Calculated properties

Task: estimate the r²SCAN+rVV10 result for hexagonal La$_{3}$MgBi$_{5}$(10$\bar{1}$1) (space group #193) (Bi termination above La).
Answer: vacuum work function 3.8 eV

Task: estimate the r2SCAN result for rhombohedral In$_{5}$Bi(10$\bar{1}$1) (space group #155) (In termination above In and Bi).
Answer: vacuum work function 3.9 eV

Q: What does r2SCAN give for tetragonal Ca$_{2}$In$_{9}$Ga(100) (space group #123) (6 In termination above Ca$_{2}$In$_{3}$Ga)?
A: The vacuum work function is 4.0 eV.

Q: What does r2SCAN give for hexagonal Ni$_{3}$In(0001) (Ni$_{3}$In termination above Ni$_{3}$In)?
A: The vacuum work function is 4.7 eV.

Task: estimate the r2SCAN result for tetragonal YPdPtSi$_{2}$(112) (space group #129) (PtSi termination above Y$_{2}$Pd$_{2}$Si$_{2}$).
Answer: vacuum work function 4.2 eV

Q: What does r2SCAN give for the (10-10) surface of ZrCoGa (space group P-62m) (ending in ZrCoGa over Ga)?
A: The vacuum work function is 4.2 eV.

Task: estimate the r2SCAN result for tetragonal Pd$_{5}$InSe(100) (space group #123) (Pd$_{3}$Se termination above Pd$_{2}$In).
Answer: vacuum work function 4.8 eV

Task: estimate the r2SCAN result for rhombohedral LaNi$_{2}$Si(0001) (space group #166) (La termination above Ni).
Answer: vacuum work function 3.1 eV

Task: estimate the r2SCAN result for monoclinic Y$_{2}$Cr$_{2}$Si$_{2}$C(20$\bar{1}$) (space group #12) (Cr termination above Si).
Answer: vacuum work function 4.3 eV

Q: What does r2SCAN give for tetragonal Sc$_{5}$Ir$_{4}$Si$_{10}$(210) (space group #127) (a half-occupied layer of Si termination above Ir (out of ScIr$_{2}$), Si, ScSi, ScSi, a half-occupied layer of Si and Si)?
A: The vacuum work function is 4.7 eV.

Task: estimate the r2SCAN result for orthorhombic YMg$_{4}$Cu(010) (space group #65) (2 Mg termination above 3 Mg).
Answer: vacuum work function 3.4 eV

Q: What does r2SCAN give for tetragonal Ti$_{5}$NbBi$_{2}$(001) (space group #115) (Ti termination above Bi)?
A: The vacuum work function is 3.0 eV.

Q: What does r2SCAN give for the (100) surface of TaW (space group Cm) (ending in TaW over 2 W)?
A: The vacuum work function is 4.0 eV.

Q: What does r2SCAN give for the (10-10) surface of beta-MoSi2 (space group P6222) (ending in half a plane of Si over Mo)?
A: The vacuum work function is 4.5 eV.
In experiments on MoSi2 (I4/mmm), the work function is 4.5 eV.

Q: What does r2SCAN give for orthorhombic Y$_{3}$Pd(100) (space group #62) (2 Y termination above Pd)?
A: The vacuum work function is 2.8 eV.

Q: What does r2SCAN give for the (100) surface of Fe6CoSi (space group P4/mmm) (ending in Fe3Si over Fe3Co)?
A: The vacuum work function is 4.6 eV.

Task: estimate the r2SCAN result for the (10-11) surface of Zr2Ta3Ir (space group P63/mmc) (ending in Ir over Ta).
Answer: vacuum work function 3.7 eV

Q: What does r2SCAN give for the (0001) surface of Sc3C (space group R-3m) (ending in Sc over C)?
A: The vacuum work function is 4.0 eV.

Q: What does r2SCAN give for orthorhombic NiRu$_{2}$Ga$_{3}$(010) (space group #65) (Ga termination above Ru)?
A: The vacuum work function is 4.7 eV.

Task: estimate the r2SCAN result for orthorhombic YNiSi$_{3}$(001) (space group #65) (YSi termination above NiSi$_{2}$).
Answer: vacuum work function 3.7 eV

Q: What does r2SCAN give for η-AuSn$_{4}$(001) (space group #68) (2 Sn termination above Au)?
A: The vacuum work function is 4.3 eV.

Q: What does r2SCAN give for trigonal Mo$_{3}$MnGa$_{2}$C$_{2}$(0001) (space group #156) (Mn termination above C)?
A: The vacuum work function is 4.3 eV.

Q: What does r2SCAN give for the (110) face of awaruite (FeNi$_{3}$) (FeNi termination above 2 Ni)?
A: The vacuum work function is 4.0 eV.

Q: What does r2SCAN give for monoclinic Ni$_{4}$GeSi$_{3}$(100) (space group #11) (GeSi termination above 4 Ni)?
A: The vacuum work function is 4.8 eV.